crystal & case & method & remark & ¹⁷O quadrupolar coupling constant C_Q [MHz] & electric field gradient asymmetry parameter \\
\hline
amorphous InGaZnO4 of low density (4.75 g/cm³) & O atom (bonded to 1 In, 1 Ga and 1 Zn; 3.65 Å from the defect) at interstitial H (charge -1; as H on metal; nearest metals Ga at 1.5 Å, Ga at 3.6 Å, Ga at 3.6 Å and Zn at 3.9 Å) & DFT (r2SCAN) & such values missed their lab check; a learned potential made the glass; usually not the lowest form at this charge & 4.24 & 0.52 \\